{"compound": "PbNi₄O₈", "space_group": "P1̄", "method": "r2SCAN meta-GGA", "density [g/cm³]": 5.76, "cohesive energy [eV/atom]": 4.42}
{"compound": "natisite-type Li₂VSiO₅", "method": "r2SCAN+U", "shear modulus [GPa]": 68, "Young's modulus [GPa]": 169}
{"compound": "VMo₄Si₃", "space_group": "I4/mcm", "system": "(110)-oriented surface", "method": "RPBE", "remark": "on (110)", "barrier to splitting gaseous H2 in RPBE [eV]": 0.00}
{"compound": "Na₃InO₃", "space_group": "P2₁/c", "method": "HSE06 hybrid DFT", "computed least direct gap [eV]": 3.12, "computed band gap with spin-orbit coupling [eV]": 3.11}
{"compound": "Sc₇As₃", "space_group": "I4/mcm", "method": "r2SCAN meta-GGA", "shear modulus [GPa]": 45, "Young's modulus [GPa]": 115}
{"compound": "P₄O₈", "space_group": "C2/c", "system": "(221̄)-oriented surface", "method": "r2SCAN+rVV10", "surface energy [J/m²]": 0.2}
{"compound": "RbGe3As3", "space_group": "Pnma", "method": "r2SCAN meta-GGA", "energy of the cheapest swap of two unlike atoms [eV]": 0.31}
{"compound": "Sb₄Te₂S", "space_group": "R3̄m", "method": "r2SCAN+rVV10", "volume [Å³ per atom]": 30}